Calculated properties

H3O⁺-assisted cleavage of the Zr–O bond by HF in water for the Zr(OH)F2-OZr(OH)3 cluster model of ZrO2, pathway with the new ligand coordinating to the metal first, 3 additional explicit waters, preformed etchant complex at 1 mol/L by ωB97M-V/SMD//B3LYP-D4 (remark: this method missed its lab check; the metal has fewer neighbors than in many solids, so may react far more easily than its film; the metal may hold too few waters; ωB97M-V's barriers on metals are below measured ones; forms with a further bridge, which can be much lower, were left out) → gas-phase electronic contribution to ΔG‡ at 25 °C 142.0 kJ/mol, implicit solvation contribution to the free energy barrier at 25 °C -90.6 kJ/mol, ΔZPVE term in ΔG‡ (25 °C) -0.8 kJ/mol, thermal enthalpy contribution to the Gibbs free energy of activation at 25 °C -2.1 kJ/mol, ΔG‡ − ΔH‡ at 25 °C (entropic term, −TΔS‡) 6.4 kJ/mol
H-decorated V_O near the interface between the (100) face of orthorhombic Hf0.5Zr0.5O2 and amorphous Al2O3, d_int = 0.7 Å (in a-Al2O3, from interface #1) by HSE06 hybrid DFT (remark: one site in one model; a metastable level; the passivant doesn't stay bonded at the defect; its depth differs with its charge; this method missed its lab check) → Fermi energy, from the orthorhombic Hf0.5Zr0.5O2 VBM, at which charge states +3 and +2 are equally stable 4.21 eV
SiH3Cl* → SiH3* + Cl* on TaSi2(10-12), Si-terminated, 7.9 CH3 nm⁻² precoverage, surface cell area 1.53 nm² by harmonic transition-state theory on r2SCAN+rVV10//rev-vdW-DF2 (remark: the same calculation in rev-vdW-DF2 missed its lab check on clean surfaces' barriers; the surface itself rearranges; the layer has a lower arrangement that the search missed; the barrier may be far too high, as the path may not begin at the reactant's lowest pose; the saddle has no imaginary mode on a rigid slab; further bonds break past the saddle) → lg(k_rev/s⁻¹) at 300 °C, site-normalised, unit coverages -4.3
amorphous GeS2 network, reaction Ge-S + H2 → Ge-H + H-S of one molecule with one Ge-S bond, initial state with the molecule next to one 2.33 Å bond chosen for a low-lying saddle point, target Ge bound to 4 S, departing S bound to 3 Ge at 76° and 81° from the bond by r2SCAN+rVV10 (remark: a learned potential made the glass) → Bader effective charge of the Ge being attacked 1.39 e, AIM charge on the departing sulfur atom -0.70 e, Bader charge of the molecule-derived attacking H -0.02 e, net Bader charge on the transferring H 0.00 e
bare (0001)-oriented β-Si3N4 surface, band of the C-C stretch of CH3 bonded to C (mixed with the N-C stretch of CH3 bonded to N; the 2nd highest in wavenumber of 3 such; 2 modes per cell) at the reacting site after the step Hf(NEtMe)4 → Hf(NEtMe)3* + NEtMe*, cell area 1.5 nm² by r2SCAN+rVV10 (remark: the product may have lower forms) → average length of the stretching bonds 1.521 Å, bond-parallel Cartesian force constant k∥ between the two bonded atoms 18.1 eV/Å², band composition (share of the assigned motion) 34 %
SiO2(101) (α-cristobalite, 4.9 single silanols/nm²), reaction O-GaEt2* + N2H4 → O-GaEt(NHNH2)* + C2H6 (co-reactant's ligand exchange; following O-H* + GaEt3 → O-GaEt2* + C2H6; the grafted Ga is bonded to one O and one OH of the surface), 1.63 nm² supercell by HSE06-D3(BJ)//r2SCAN+rVV10 (remark: r2SCAN+rVV10 missed its lab check on barriers) → barrier height ΔE‡ referenced to the adsorbed reactant state 1.27 eV, transition-state energy relative to the separated reactants 0.11 eV, ΔE‡_rev (adsorbed products → TS) 0.96 eV
gaseous CrO2(NEtMe)2, name: bis(ethylmethylamido)dioxochromium by ωB97M-V//ωB97X-D3(BJ) (remark: not checked against measurements; the double hybrid and the other functionals disagree; spin-contaminated) → vertical IP 7.71 eV, adiabatic ionisation energy 7.34 eV
gaseous Hg2I4 in the saturated vapor over solid HgI2, 8-formula-unit primitive cell of the layered I41/amd crystal by r2SCAN-D4//rev-vdW-DF2 (remark: the same calculation in rev-vdW-DF2 missed its lab check on differences between like compounds; melting and decomposition are ignored) → mole fraction x at the 1 Torr vapor-pressure temperature 0.00012
a-In–Ga–Zn–O with cation ratio In:Ga:Zn = 4:1:1, In atom (neighbours O at 2.10, 2.14, 2.32, 2.33 and 2.44 Å; H at 1.85 Å; nearest metal In at 3.15 Å; 1.85 Å from the defect) at an O vacancy holding one H (charge +1; as H on metal; the missing O was bonded to 3 In; nearest metals In at 2.1 Å, In at 2.3 Å, In at 2.5 Å, In at 3.1 Å and In at 3.2 Å) by HSE06 on r2SCAN geometries (remark: such values missed their lab check, which had only other elements; a learned potential made the glass; the sign means little, as η is near 1) → quadrupole coupling constant C_Q of ¹¹⁵In -271 MHz, EFG asymmetry parameter η 0.95
gaseous Cr(OH), name: hydroxochromium by G0W0@ωB97X-D3(BJ)//ωB97X-D3(BJ) (remark: not checked against measurements) → binding energy of occupied level 7, counted from the highest, with levels of like energy grouped 15.0 eV, binding energy of occupied level 8, counted from the highest, with levels of like energy grouped 28.8 eV
HfSiO4 in I41/amd, Si on Hf's site next to Y on Hf's site, charge 0, spin 1/2, about Cs symmetry, nucleus: Si with 4 O at 1.59 to 1.65 Å, 3.1 Å from the atom with the most spin by r2SCAN on HSE06 geometries (remark: a lower, rearranged state exists) → spin-up minus spin-down electron count in the atom's Voronoi cell -0.002 electrons
NH3-promoted aqueous Ge-Ge hydrolysis in germanium modeled as the Ge(GeH3)3-GeH3 cluster, 3 extra explicit H2O, [etchant] = 1 M, direct route, no adduct by r2SCAN-D4/SMD//B3LYP-D4 (remark: this method missed its lab check; the change with temperature is unreliable; ωB97M-V's barriers for Ge and SiGe are far above those from measured etch rates) → log10 of the reaction rate per bond in 1/s from the Eyring equation at 80 °C with 1 M etchant -7.6
wurtzite AlN in P63mc, B on Al's site next to S on N's site, charge -1, Cs symmetry by HSE06 at r2SCAN's lattice → mean bond length d_B–N from the defect B to its 3 nearest N atoms (72-atom host supercell, 1×1×1 k-mesh) 1.679 Å
Pb/1H-MoTe2 free-standing monolayer with one Te2 double vacancy, both Te atoms of a column removed (one Pb atom) by rev-vdW-DF2 on r2SCAN+rVV10 geometries (remark: not checked against measurements; leaving the opening costs more) → cross-layer diffusion barrier starting at the landing site 1.23 eV
H loss from adsorbed N2H4 to give NH2NH* and H* on Rh(211) after preadsorption of 1.7 C5H5 per nm², surface cell area 1.78 nm² by r2SCAN+rVV10//rev-vdW-DF2 (remark: the same calculation in rev-vdW-DF2 missed its lab check on clean surfaces' barriers; the search may have missed a lower arrangement of the layer; the slab's lower magnetic state isn't used) → Ea from the adsorbed reactant 0.67 eV, activation barrier for the back reaction starting from separately adsorbed products 1.20 eV
Ge, complex of a Si substitutional and a Sb substitutional, at the measured lattice, charge +1, C3v symmetry, local vibrational mode: the highest of 2, 2-fold degenerate by r2SCAN meta-GGA → fractional contribution of the defect's silicon atom to the kinetic energy of the mode 0.80, kinetic energy fraction of the mode localised on the largest contributor of the 3 Ge neighbours at 2.40 Å from the defect Si 0.07, fraction of the mode's kinetic energy on a Ge atom 2.40 Å from the defect's Si atom (2nd largest fraction among 3 such atoms) 0.06, fraction of the mode's kinetic energy on a Ge atom 2.40 Å from the defect's Si atom (3rd largest fraction among 3 such atoms) 0.06
hydroxylated (0001) surface of wurtzite ZnO with 5.6 bridging OH groups per nm², C atom (in C10H14InO4; bonded to 3 H and C; one of 4 alike) of the adsorbed product of the step O-H* + In(acac)3 → O-In(acac)2* + Hacac, adsorbed at a surface density of 0.92 × 10¹⁴ per cm² by r2SCAN ΔSCF on r2SCAN+rVV10 geometries (remark: its lab check passed, but had no case like this; the slab has an unscreened polarization field; the slab's own field lowers the top's lines by roughly 0.2 eV against the substrate's; the product may have lower forms) → C 1s binding energy (referenced to the vacuum level of the adsorbate-free surface, calibrated to one measured line) 289.05 eV
F at the Σ3(112)[1-10] symmetric tilt GB in fcc Cu, occupying Cu lattice sites, 3.19 solutes per nm² by r2SCAN meta-GGA (remark: the solute changed the boundary's structure) → smallest distance between an fluorine atom and any copper atom 2.12 Å, fluorine solute charge by Bader partitioning -0.76 e, change in grain boundary normal expansion with respect to the clean boundary 0.15 Å
transfer of one hydrogen atom from Si3H8* to the surface, leaving SiH3SiHSiH3*, on CoSi(100) (Co/Si-terminated, 3.4 preadsorbed CH2CHCH2/nm²), surface cell area 1.17 nm² by r2SCAN+rVV10//rev-vdW-DF2 (remark: the same calculation in rev-vdW-DF2 missed its lab check on clean surfaces' barriers; the layer rearranges into a higher form than its reference, and a lower one may exist; the slab's lower magnetic state isn't used) → activation barrier for the back reaction starting from separately adsorbed products 0.19 eV, ETS relative to the gas-phase reactant -1.64 eV
a-In–Ga–Zn–O with cation ratio In:Ga:Zn = 1:2:1, O atom (bonded to 1 In and 2 Ga; 2.94 Å from the defect) at interstitial H (charge +1; as a hydroxyl; nearest metals Ga at 2.3 Å, Ga at 2.6 Å, In at 2.7 Å, Ga at 2.8 Å and In at 3.0 Å) by r2SCAN meta-GGA (remark: such values missed their lab check; a learned potential made the glass) → ¹⁷O C_Q 5.95 MHz, EFG asymmetry parameter η 0.38
Mo(110), with half a layer of O in threefold hollows (2×1), surface Mo atom (bonded to H, 2 O and 10 Mo; 1.1 Å below the adsorbate-free surface's top heavy atom) beside reacted SiH2(NEt2)2 (split into C8H21N2Si (on O) and H (on Mo)), coverage 0.55 per nm² by r2SCAN ΔSCF on r2SCAN+rVV10 geometries (remark: its lab check passed, but had no case like this; other products may be lower) → Mo 3d5/2 core-level binding energy relative to EF (calibrated against one experimental peak) 228.17 eV, Mo 3d5/2 BE shift from the substrate signal 0.27 eV, initial-state component of the Mo 3d5/2 binding energy shift with respect to the substrate line 0.39 eV, Mo 3d5/2 final-state shift vs. the substrate line -0.12 eV
reaction of [Mn(C2H7NO)(H2O)4]²⁺ with C2H7NO in water to give [Mn(C2H7NO)2(H2O)2]²⁺ and 2 H2O, ligand, in any protonation state: ethanolamine by PBE0-D3(BJ)/SMD//B3LYP-D4 with no outer waters (remark: the same calculation in ωB97M-V/SMD missed its lab check; the method's mean absolute error on like measurements is 10.0 log units) → log₁₀ K_bind (25 °C) 4.6
tetragonal Al2SbAs in P-4m2, Se dopant on an As site, atomically ordered alloy by r2SCAN+rVV10 with HSE06 band edges (remark: this method missed its lab check) → most positive stable charge 1 e, minimum stable charge q_min 0.00 e
baddeleyite (ZrO2), complex of a Ga dopant on a Zr site and an Al dopant on a Zr site, charge -1, spin 1/2, about C1 symmetry, nucleus: Zr with 7 O at 2.05 to 2.28 Å, 3.44 Å from the atom with the most spin by DD-PBE0 on HSE06 geometries (remark: this charge is never the stable one) → ⁹¹Zr nuclear quadrupole coupling constant (NQCC) -25.9 MHz, spin-up minus spin-down electron count in the atom's Voronoi cell -0.001 electrons
amorphous HfO2 film with Ti3AlC(001) top and bottom electrodes, Al atom (bonded to 8 Ti at 2.69 to 3.12 Å, 1 Hf at 2.79 Å and 1 La at 3.18 Å; bonded to the added La; in the electrode's outer plane) at La on Hf's site (2.7 Å into the amorphous HfO2 from the electrode's outer plane) in a stack by LAK ΔSCF on r2SCAN geometries (remark: atoms' shifts narrowly missed their lab check; one small model of the interface; the stack's own moments are left out; the frozen core made Al's shifts 12% off in test molecules) → ΔEB(Al 2p) relative to the same atom in the defect-free system -0.07 eV
hydroxylated α-Al2O3(0001), with 15.3 bridging OH per nm², reaction O-H* + (O)2SiCl2* → (O)3SiCl* + HCl (later ligand exchange; following O-H* + SiCl4 → O-SiCl3* + HCl and then O-H* + O-SiCl3* → (O)2SiCl2* + HCl; the grafted Si is bonded to two O of the surface), 1.37 nm² supercell by r2SCAN+rVV10 → ε_HOMO of the starting slab relative to the vacuum level -6.55 eV, slab LUMO energy relative to vacuum before the reaction step -1.14 eV, highest occupied level of the slab relative to the vacuum level after the reaction and removal of any gaseous product -6.23 eV, post-reaction slab LUMO (vs. vacuum, any volatile product removed) -0.86 eV
Ga-Zn-O in the amorphous phase (Ga:Zn at. ratio 5:1), Ga atom (bonded to 5 O; 3.25 Å from the defect) at an O vacancy holding two H (charge +2; as one H on metal and a hydroxyl; the missing O was bonded to 3 Ga; nearest metals Ga at 1.8 Å, Ga at 2.0 Å, Ga at 2.2 Å, Ga at 3.1 Å and Zn at 3.6 Å) by r2SCAN meta-GGA (remark: such values missed their lab check; a learned potential made the glass) → nuclear quadrupole coupling constant C_Q of ⁷¹Ga 8.4 MHz, EFG asymmetry parameter η 0.52
In-Ga-O in the amorphous phase (In:Ga at. ratio 1:1), In atom (bonded to 6 O; to 5 O without the defect; 2.85 Å from the defect) at an O vacancy (charge +2; the missing O was bonded to 1 In and 2 Ga; nearest metals In at 2.2 Å, Ga at 2.4 Å, Ga at 2.8 Å, In at 2.9 Å and In at 3.4 Å) by HSE06 on r2SCAN geometries (remark: such values missed their lab check, which had only other elements; a learned potential made the glass; includes a lasting rearrangement of the glass) → quadrupole coupling constant C_Q of ¹¹⁵In 305 MHz
gaseous Al(O2CH)2, name: bis(formato)aluminium by binary-encounter-Bethe (BEB) theory on G0W0 levels//ωB97X-D3(BJ) (remark: not checked against measurements) → 50 eV total electron ionisation (EI) cross-section 11.1 Å², 70 eV total electron ionisation (EI) cross-section 12.3 Å², 100 eV total electron ionisation (EI) cross-section 12.4 Å², 200 eV total electron ionisation (EI) cross-section 10.4 Å², 500 eV total electron ionisation (EI) cross-section 6.44 Å², 1000 eV total electron ionisation (EI) cross-section 3.98 Å²
bixbyite In2O3 in Ia-3, complex of a Mo dopant on an In site and an Al dopant on an In site, defect charge +2, S = 1/2, In positions (6 × O, d_avg = 2.18 Å) and (6 × O, d_avg = 2.19 Å), ~C1 point symmetry by r2SCAN on HSE06 geometries → total spin population on the Al atoms 0.00 electrons, total spin population on the In atoms 0.04 electrons, total spin population on the Mo atoms 0.81 electrons, total spin population on the O atoms 0.15 electrons
reaction of Cu(iPr-amd) with NH2 in the gas phase to form Cu(CH3CH(CH2)NC(CH3)NCH(CH3)CH3) + NH3, iPr-amd: N,N'-diisopropylacetamidinate by ωB97X-D3(BJ) → ΔS‡(298 K, 1 bar) relative to separated reactants on the doublet surface -162.4 J/(mol K), ZPE(TS) − ΣZPE(isolated reactants) for the doublet path 0.6 kJ/mol
4H-SiC in P63mc, Rh dopant on a C site, 4H phase, Rh displaced from the quasi-cubic C site on relaxation, -1 charge state, without phonon-electron scattering, isotropic average by HSE06 (partly with r2SCAN force constants) + T-matrix and Boltzmann transport (remark: the same calculation in r2SCAN missed its lab check on dopants that give free carriers; the defect's scattering is probably a little low; rough, as it's largely extrapolated to long waves; from a small supercell, whose images affect the defect strongly) → lattice thermal conductivity at 300 K for a defect concentration of 1 × 10²¹ cm⁻³ 50.9 W/m-K